Calculations on a neutral Si vacancy (site 3 of 3) in Co2Ni2Si3Ge5 (space group Cm) (36-atom cell) with BEEF-vdW yield a density of electronic states g(E) within roughly 0.4 eV on either side of the Fermi level of 0.349 states/eV per atom.
With HSE12s, we obtain for monoclinic Sr2Ga2Ge (space group C2/m) a density of electronic states g(E) within roughly 0.4 eV on either side of the Fermi level of 0.311 states/eV per atom.
With r²SCAN+rVV10, we obtain for monoclinic Ag3Cl5 (space group C2/m) a density of electronic states g(E) within roughly 0.4 eV on either side of the Fermi level of 0.380 states/eV per atom.
Calculations on monoclinic Nb2MoAl9 (space group C2/m) with DFT-PBEsol (remark: doubtful: a reported test of magnetic order or of stability may not show what is said of it) yield a density of electronic states g(E) within roughly 0.4 eV on either side of the Fermi level of 0.274 states/eV per atom and a maximum atom-resolved spin moment of 0.305 μB.
With DFT-PBEsol, we obtain for a neutral La interstitial in La3IrPd2Sn3 (space group P-62m) (27-atom cell) a density of electronic states g(E) within roughly 0.4 eV on either side of the Fermi level of 0.495 states/eV per atom.
With DFT-r2SCAN, we obtain for a cobalt substitutional on tantalum in cubic Laves phase TaCr2 (1 of 8 replaced) a density of electronic states g(E) within roughly 0.4 eV on either side of the Fermi level of 0.857 states/eV per atom, a DOS spin polarization near EF of -9.82 %, a net spin magnetization integrated over the cell of 2.934 μB and a maximum atom-resolved spin moment of 1.946 μB.
With DFT (LDA), we obtain for Zr3Ti5Si8 (space group Pm) a density of electronic states g(E) within roughly 0.4 eV on either side of the Fermi level of 0.399 states/eV per atom.
With BLYP, we obtain for a hafnium substitutional on molybdenum in cubic V2MoCr (space group Fm-3m) (1 of 8 replaced) a density of electronic states g(E) within roughly 0.4 eV on either side of the Fermi level of 1.030 states/eV per atom.
Calculations on Sn4BiTe5 (space group I4/m) with BEEF-vdW yield a density of electronic states g(E) within roughly 0.4 eV on either side of the Fermi level of 0.435 states/eV per atom.
With DFT-PBEsol, we obtain for Te substituting for Se in Y8SiSe3S4 (space group R-3m) (1 in 6) a density of electronic states g(E) within roughly 0.4 eV on either side of the Fermi level of 0.365 states/eV per atom.
Calculations on cubic IrPtCuAl (space group F-43m) with BEEF-vdW (remark: doubtful) yield a density of electronic states g(E) within roughly 0.4 eV on either side of the Fermi level of 0.410 states/eV per atom.
Calculations on Pd substituting for Co in Fe2CoGa (space group P4/mmm) (1 in 8) with DFT-PBEsol yield a density of electronic states g(E) within roughly 0.4 eV on either side of the Fermi level of 0.790 states/eV per atom, a DOS spin polarization near EF of -57.69 %, a net spin magnetization integrated over the cell of 47.45 μB and a maximum atom-resolved spin moment of 2.487 μB.
With DFT-r2SCAN, we obtain for V5Ru3 (space group Cmmm) a density of electronic states g(E) within roughly 0.4 eV on either side of the Fermi level of 0.875 states/eV per atom.
With r²SCAN+SOC, we obtain for a thallium substitutional on aluminum in trigonal AuAl (space group P-31m) (1 of 18 replaced) a density of electronic states g(E) within roughly 0.4 eV on either side of the Fermi level of 0.204 states/eV per atom.
Calculations on tetragonal Sr2AuZn4Al3 (space group P-4m2) with r²SCAN+SOC yield a density of electronic states g(E) within roughly 0.4 eV on either side of the Fermi level of 0.403 states/eV per atom.
With DFT (LDA), we obtain for cubic ScNi4Cu (space group F-43m) a density of electronic states g(E) within roughly 0.4 eV on either side of the Fermi level of 0.983 states/eV per atom.
With DFT-r2SCAN, we obtain for a neutral cobalt self-interstitial in tetragonal MoCo3Si5 (space group I-4m2) (36 atoms/cell) a density of electronic states g(E) within roughly 0.4 eV on either side of the Fermi level of 0.217 states/eV per atom.
Calculations on ScPd5As (space group P4/mmm) with DFT-PBEsol yield a density of electronic states g(E) within roughly 0.4 eV on either side of the Fermi level of 0.240 states/eV per atom.
Calculations on tetragonal BaLaZrTiN5 (space group I4/mmm) with r²SCAN+rVV10 yield a density of electronic states g(E) within roughly 0.4 eV on either side of the Fermi level of 0.526 states/eV per atom.
With r²SCAN+D3(BJ)-ATM, we obtain for a neutral oxygen self-interstitial in trigonal SrRh2O6 (space group P-31m) (27 atoms/cell) a density of electronic states g(E) within roughly 0.4 eV on either side of the Fermi level of 0.359 states/eV per atom, a DOS spin polarization near EF of -51.03 %, a net spin magnetization integrated over the cell of 11.98 μB and a maximum atom-resolved spin moment of 0.959 μB.
With DFT-PBEsol, we obtain for the neutral manganese vacancy in trigonal Mn2ZnO6 (space group P-31m) (27 atoms/cell) a density of electronic states g(E) within roughly 0.4 eV on either side of the Fermi level of 0.413 states/eV per atom, a DOS spin polarization near EF of 78.85 %, a net spin magnetization integrated over the cell of 5 μB and a maximum atom-resolved spin moment of 1.721 μB.
Calculations on Ta3Cu2AuZn6 (space group Cmmm) with AM05 yield a density of electronic states g(E) within roughly 0.4 eV on either side of the Fermi level of 0.369 states/eV per atom.
Calculations on Sc2AsSb (space group P63/mmc) with DFT (LDA) (remark: doubtful) yield a density of electronic states g(E) within roughly 0.4 eV on either side of the Fermi level of 0.275 states/eV per atom.
With DFT (LDA), we obtain for the neutral indium vacancy (6-fold site) in orthorhombic In3Ga3S8 (space group Imm2) (28 atoms/cell) a density of electronic states g(E) within roughly 0.4 eV on either side of the Fermi level of 0.102 states/eV per atom.
Calculations on a tellurium substitutional on sulfur in 2H-TaS2 (1 of 16 replaced) with HSE06+D3(BJ) (remark: doubtful: the cells may differ in a second way, such as a distortion that only some of them made, so their differences needn't come from the stated change) yield a density of electronic states g(E) within roughly 0.4 eV on either side of the Fermi level of 0.414 states/eV per atom.
Calculations on tetragonal Zr2Pt3NiSi4 (space group P-4m2) with mBEEF yield a density of electronic states g(E) within roughly 0.4 eV on either side of the Fermi level of 0.352 states/eV per atom.
With DFT-r2SCAN, we obtain for a silver substitutional on titanium (site 2 of 3) in trigonal Ti3TaAl2C2 (space group P3m1) (1 of 12 replaced) a density of electronic states g(E) within roughly 0.4 eV on either side of the Fermi level of 0.478 states/eV per atom.
With mBEEF, we obtain for a ruthenium substitutional on iridium (next to 3 Al and 6 Th) in trigonal ThIrAl (space group P31m) (1 of 9 replaced) a density of electronic states g(E) within roughly 0.4 eV on either side of the Fermi level of 0.632 states/eV per atom.
With DFT-r2SCAN, we obtain for Sr6In2NF (space group Fm-3m) (remark: doubtful) a density of electronic states g(E) within roughly 0.4 eV on either side of the Fermi level of 0.613 states/eV per atom.
Calculations on Co2Al5 (space group P63/mmc) with DFT (LDA) yield a density of electronic states g(E) within roughly 0.4 eV on either side of the Fermi level of 0.284 states/eV per atom.
Calculations on Nb2WCN2 (space group P-6m2) with SCAN yield a density of electronic states g(E) within roughly 0.4 eV on either side of the Fermi level of 0.230 states/eV per atom.
With DFT-PBEsol, we obtain for an aluminum substitutional on nickel in cubic AuNiBi (space group F-43m) (1 of 8 replaced) (remark: doubtful) a density of electronic states g(E) within roughly 0.4 eV on either side of the Fermi level of 0.505 states/eV per atom.